Simulation summary

- CrTiCl5 in Immm: HSE06 hybrid DFT (remark: doubtful) calculated band gap 1.62 eV